Calculated properties

Crystal	Symmetry	Case	Functional	Remark	Result
wurtzite aluminum nitride	-	Ti<sub>Al</sub>–Be<sub>Al</sub>, charge -1, spin 1/2, about Cs symmetry, nucleus: N with 1 Be at 1.83 Å, 2 Al at 1.85 Å and 1 Ti at 1.91 Å, 1.91 Å from the atom with the most spin	r2SCAN on HSE06 geometries	in a test radical the isotropic part was over 25% off the all-electron value	¹⁴N isotropic hyperfine coupling constant -3.65 MHz; nitrogen-14 anisotropic hyperfine parameter (A∥ − a)/2 0.15 MHz
transition state 3 for the HF<sub>2</sub>⁻-mediated scission of the Si–Si bond in SiF<sub>3</sub>–Si(OH)<sub>3</sub> (model cluster for Si) in water	-	3 further explicit waters, etchant at 1 mol/L, associative path; at this point: Si-Si breaks	B3LYP-D4/C-PCM	-	length of the Si–Si bond to the leaving group 3.663 Å; modulus of the imaginary frequency ω<sub>i</sub> 46 cm⁻¹
the reaction IrH(PF3)4* → IrH(PF3)3* + PF3* on Ir(111) precovered with 5.0 P per nm²	-	1.61 nm² cell	r2SCAN+rVV10//rev-vdW-DF2	the same calculation in rev-vdW-DF2 missed its lab check on clean surfaces' barriers; the surface itself rearranges; the layer rearranges into a higher form than its reference, and a lower one may exist	E<sub>a</sub> of the reverse step, with the products adsorbed apart as the reference 2.32 eV
zinc-blende ZnS	F-43m	Al<sub>i</sub>, in the lowest form on its migration path	r²SCAN	a rival form or path lies close; not checked against measurements	ΔV<sub>rel</sub> (q = +1, E<sub>F</sub> = E<sub>V</sub>) 20.5 Å^3; Ω<sub>rel</sub> for q = +1 with E<sub>F</sub> at the conduction-band minimum 29.8 Å^3
oxidative attack of HO<sub>2</sub>⁻ on the Si–Si bond of the SiH<sub>2</sub>(SiH<sub>3</sub>)–SiH<sub>3</sub> cluster model of Si in water	-	1 further explicit water, etchant at 1 mol/L, multistep oxidation	r2SCAN-D4/SMD//B3LYP-D4	this method missed its lab check; with so few waters the barrier may be far off	overall free-energy barrier ΔG‡ (25 °C, largest climb from the reactants or any earlier minimum) 25.1 kJ/mol; log10 k (Eyring, per bond, k in s⁻¹, 25 °C, 1 M etchant) 8.4
gas-phase dissociative ionization e⁻ + PH2(hmds) → PH(hmds)⁺ + H + 2 e⁻	-	hmds: bis(trimethylsilyl)amido	r2SCAN-D4//ωB97X-D3(BJ)	not checked against measurements	thermodynamic threshold (T = 0 K) 9.55 eV
the reaction CF3C(O)CCO* → CC(CF3)O* + CO* on Rh(100)	-	-	rev-vdW-DF2	-	C–C distance at the transition state (breaking bond) 1.95 Å; ν‡ (magnitude of the imaginary frequency, fixed slab) 494 cm⁻¹; net Bader charge of the adsorbate at the transition state -0.98 e; ZPE difference between transition state and initial state -0.06 eV
reaction Ni(acac)2* → Ni(CH3C(O)CHC(CH2)O)(acac)* + H* on Ni/Si-terminated NiSi(111) precovered with 3.9 CH3 per nm²	-	1.54 nm² cell, acac: acetylacetonate	rev-vdW-DF2	this method missed its lab check on clean surfaces' barriers; any barrier to entering the layer is left out	E<sub>a</sub>,app (from the gas-phase reactant) -0.24 eV
polar α-In<sub>2</sub>Se<sub>3</sub>-type monolayer In<sub>2</sub>S<sub>3</sub> covered with a monolayer of SnSe<sub>2</sub>	-	1×1 on 1×1 cells, the polar layer strained to fit, the polar layer's dipole away from SnSe2, which lies on its sixfold side	rev-vdW-DF2	not checked against measurements; sensitive to the choice of valence shells	interlayer binding energy E<sub>b</sub> 17.69 meV/Å²; interlayer separation measured between the facing planes of atoms 2.900 Å
amorphous In-Ga-Zn oxide (In:Ga:Zn = 3:1:1)	-	In atom (bonded to 5 O at 2.08 to 2.29 Å), defect-free, quenched sample 6	r2SCAN with semicore states	such values missed their lab check, which had only other elements; a learned potential made the glass	nuclear quadrupole interaction constant C_Q(¹¹⁵In) -212 MHz
bixbyite lanthanum oxide	-	In<sub>La</sub>, on the 8a site with 6 O neighbours at a mean 2.45 Å, with the pure elements as reservoirs	r2SCAN with HSE06 band edges	not checked against measurements	defect formation energy at mid-gap 5.42 eV; most stable charge state with the Fermi level at midgap 0.00 e
alpha-alumina	R-3c	H<sub>i</sub>–Hf<sub>Al</sub>, net spin 0 μB at charge +2 and 1 μB at charge +1, in a metastable form at charge +2	DD-r2SCAN	one charge is never the lowest (negative U); the pair isn't bound at some charges; such values missed their lab check	relaxation energy in charge state +2, from the equilibrium geometry of charge state +1 5.10 eV; relaxation energy in charge state +1, from the equilibrium geometry of charge state +2 2.24 eV
interfacial Al in the Rh(111)/SiO<sub>2</sub>(0001) coincidence interface (crystalline SiO<sub>2</sub>, α-quartz structure, O-terminated)	-	one solute atom per 0.81 nm², matched at 13:4 surface cells, rotated by 13.9°, SiO2 strained by -1.5% and -1.5%	RPBE	not checked against measurements; an idealized interface, with no sites tried inside the SiO2; may depend strongly on the coverage	impurity segregation energy from substitutional solution in bulk rhodium, energetically most favourable site (negative if bound) -2.55 eV
wurtzite gallium nitride	-	Sn<sub>Ga</sub>–Mn<sub>Ga</sub>, in its lowest form at each charge	DD-r2SCAN	not checked against measurements	min eig(P<sub>ij</sub>), elastic dipole tensor, q = +1, E<sub>F</sub> − E<sub>VBM</sub> = 0 (positive for expansion) 4.6 eV; middle eigenvalue of the elastic dipole tensor, charge state +1, E<sub>F</sub> at the valence band maximum (positive for lattice expansion) 12.3 eV; largest principal elastic dipole component, q = +1, Fermi level referenced to and set at the VBM (positive sign for lattice dilation) 15.2 eV
a-InGaO (In:Ga = 1:1)	-	Ga atom (bonded to 5 O; 2.06 Å from the defect) at an O vacancy (charge +2; the missing O was bonded to 1 In and 2 Ga; nearest metals Ga at 2.1 Å, In at 2.3 Å, Ga at 2.4 Å, Ga at 3.0 Å and In at 3.5 Å)	r²SCAN	such values missed their lab check; a learned potential made the glass	⁷¹Ga C_Q 12.3 MHz; quadrupolar asymmetry parameter η<sub>Q</sub> 0.28
W(110)-(2×1) with 0.5 ML of O in threefold hollow sites	-	F atom (in F5Mo; bonded to Mo; F-Mo 1.82 Å) of reacted MoF6 (split into F5Mo (on O and W) and F (on W)), coverage 0.88 per nm²	RPBE ΔSCF on r2SCAN+rVV10 geometries	its lab check passed, but had no case like this; other products may be lower	F 1s BE (vs. E<sub>F</sub>, one-point calibration to experiment) 684.43 eV
electron-impact ion-pair formation from gas-phase SeH(NiPr<sub>2</sub>) giving Se(NiPr<sub>2</sub>)⁺ and H⁻	-	-	PBE0-D3(BJ)//ωB97X-D3(BJ)	not checked against measurements	thermodynamic threshold (T = 0 K) 9.27 eV
amorphous In-Ga-Zn-O (In:Ga:Zn = 2:1:2)	-	In atom (bonded to 5 O; 3.87 Å from the defect) at an O vacancy holding one H (charge -1; as H on metal; the missing O was bonded to 1 Ga and 3 Zn; nearest metals Zn at 1.7 Å, Ga at 2.1 Å, Zn at 2.5 Å, Zn at 2.8 Å and In at 2.8 Å)	r²SCAN	such values missed their lab check, which had only other elements; a learned potential made the glass; it may ionize in a larger cell; metals trap two of the electrons, and in HSE06 such forms are almost never as stable as charge +1	nuclear quadrupole interaction constant C_Q(¹¹⁵In) -129 MHz; quadrupolar asymmetry parameter η<sub>Q</sub> 0.70
bare (001) surface of monoclinic ZrO<sub>2</sub>	-	etch step *ZrBr2 + HBr(g) → *ZrBr2-Br + H (on 1 O), where Br is shared with Zr (HBr splitting its H-Br bond; once the site has reacted with 2 HBr), 1.07 nm² cell	r2SCAN+rVV10	other bonds change too; the product isn't quite the equation's; the surface is metastable, as it has a lower form	ΔE<sub>ZPE</sub> for forming the product from the separated reactants 0.15 eV
cleavage of the In–O bond by HCl in water for the In(OH)F(H<sub>2</sub>O)-OIn(OH)<sub>2</sub>(H<sub>2</sub>O) cluster model of In<sub>2</sub>O<sub>3</sub>	-	3 further explicit waters, etchant at 1 mol/L, its parts already together, a path on which the metal first binds the new group	r2SCAN-D4/SMD//B3LYP-D4	this method missed its lab check; the change with temperature is unreliable; the metal has fewer neighbors than in many solids, so may react far more easily than its film; the metal may hold too few waters; ωB97M-V's barriers on metals are below measured ones; forms with a further bridge, which can be much lower, were left out	decadic logarithm of the Eyring–Polanyi rate per bond in s⁻¹ at 80 °C with the pre-formed etchant complex at 1 mol dm⁻³ 7.5
zircon-type ZrSiO<sub>4</sub>	-	La<sub>Zr</sub>, charge +1, spin 1, about C1 symmetry, nucleus: La with 8 O at 2.30 to 2.60 Å, part of the defect, 4.86 Å from the atom with the most spin	HSE06	the defect's images may have set the spin's place; the isotropic part lacks core polarization	smallest-magnitude principal value of the ¹³⁹La hyperfine tensor -5.97 MHz; intermediate-magnitude principal value of the ¹³⁹La hyperfine tensor 14.2 MHz; largest-magnitude principal value of the ¹³⁹La hyperfine tensor -17.6 MHz
a-InZnO (In:Zn = 1:1)	-	O atom (bonded to 1 In and 3 Zn; to 1 In and 2 Zn without the defect; 3.19 Å from the defect) at interstitial H (charge +1; as a hydroxyl; nearest metals Zn at 2.5 Å, Zn at 2.6 Å, Zn at 2.6 Å, In at 2.6 Å and In at 2.8 Å)	HSE06 on r2SCAN geometries	such values missed their lab check; a learned potential made the glass; the sign means little, as η is near 1	C_Q(¹⁷O) -3.90 MHz
GaSb (gallium antimonide)	F-43m	in tension along [110], other stresses relaxed	RPBE	the same calculation in r2SCAN missed its lab check	ideal tensile strength (ITS, first local maximum in true stress) 7.66 GPa
β-Si<sub>3</sub>N<sub>4</sub> (0001) with surface densities of 6.0 nm⁻² for OH and 6.0 nm⁻² for NH	-	Cl atom (bonded to Zr; accepting 2 H bonds from O; one of 4 alike) of intact adsorbed ZrCl4, coverage 0.67 per nm²	r2SCAN+rVV10	the surface is metastable, as it has a lower form; a bond of the surface opens	interatomic distance between bonded Cl and Zr atoms 2.53 Å; shortest H···acceptor distance among hydrogen bonds accepted from O 2.13 Å; vertical position with respect to the top non-H surface atom prior to adsorption 1.8 Å
gas-phase reaction Hf(CH3O)(MeCp)2(CH3) + HOSiH2OSiH2OH → Hf(OSiH2OSiH2OH)(MeCp)2(CH3) + CH3OH	-	path: proton relay through the neighboring OH; second reactant: a molecular model of a pair of neighbouring silanols; surface modeled: silica	ωB97X-D3(BJ)	-	singlet TS entropy relative to isolated reactants (T = 298 K, p = 1 bar) -257.9 J/(mol K); change in zero-point energy on going from the free reactants to the singlet transition state 5.4 kJ/mol
gaseous Si(NH2)(NMe2)	-	name: amido(dimethylamido)silicon	binary-encounter-Bethe (BEB) theory on G0W0 levels//ωB97X-D3(BJ)	this method missed its lab check	peak electron-impact TICS 15.0 Å²
bare Ge(100), with buckled dimers (p(2×2))	-	Si atom (bonded to 3 Cl and Si, and to Ge of the surface) of intact adsorbed Si2Cl6, coverage 0.78 per nm²	r2SCAN ΔSCF on r2SCAN+rVV10 geometries	not checked against measurements; at best metastable, as a reacted form is lower	Si 2p3/2 binding energy shift relative to Si bonded to 3 Cl and Si in gas-phase Si<sub>2</sub>Cl<sub>6</sub> -2.73 eV; Si 2p3/2 chemical shift in the initial-state approximation, referenced to silicon bonded to 3 Cl and one Si in the free Si<sub>2</sub>Cl<sub>6</sub> molecule -0.59 eV; Si 2p3/2 BE shift due to final-state effects (ref. Si bound to 3 Cl and Si in Si<sub>2</sub>Cl<sub>6</sub> vapour) -2.14 eV
the gas-phase abstraction Ti(N(CH3)2)2Cl2 + SiCl3 → Ti(N(CH3)2)2Cl + SiCl4	-	-	PBE0-D3(BJ)//ωB97X-D3(BJ)	the same calculation in ωB97M-V missed its lab check on transition metals' reaction enthalpies	enthalpy of reaction at 298 K -15.0 kJ/mol
a-InZnO (In:Zn = 1:3)	-	Zn atom (with a share of the trapped electrons; neighbours O at 1.92, 1.95 and 2.33 Å; nearest metal In at 2.51 Å; 2.68 Å from the defect) at interstitial H (charge -1; as a hydroxyl; nearest metals Zn at 2.5 Å, Zn at 2.6 Å, Zn at 2.7 Å, Zn at 2.7 Å and In at 2.9 Å)	LAK on r2SCAN geometries	such values missed their lab check; a learned potential made the glass; it may ionize in a larger cell; metals trap two of the electrons, and in HSE06 such forms are almost never as stable as charge +1; includes a lasting rearrangement of the glass	⁶⁷Zn NQCC (C_Q) 31.5 MHz; quadrupolar asymmetry parameter η<sub>Q</sub> 0.43
tetragonal (P42/nmc) Hf0.5Zr0.5O2 with Ga on 3.12% of the cation sites and P on 3.12% of the cation sites	-	stress-free, one quasi-random Hf15Zr15GaPO64 cell	r2SCAN+rVV10	not checked against measurements; the tetragonal cell is distorted, and is tetragonal only on average	Hill bulk modulus, B<sub>H</sub> 100 GPa; G<sub>VRH</sub> 34 GPa
amorphous In-Zn oxide (In:Zn = 2:1)	-	In atom (bonded to 4 O at 2.04 to 2.09 Å), defect-free, quenched sample 7	LAK on r2SCAN geometries	such values missed their lab check, which had only other elements; a learned potential made the glass	nuclear quadrupole interaction constant C_Q(¹¹⁵In) 115 MHz
a single Ti adatom on Au(111) under 1.5% of biaxial tension	-	-	transition-state theory on PBEsol with r2SCAN+rVV10's prefactor	not checked against measurements; only a scale, as the barrier is under 3 kT	single-path hopping rate in the most favorable direction at 250 °C 3.2e+11 s⁻¹; single-path hopping rate in the most favorable direction at 400 °C 5.4e+11 s⁻¹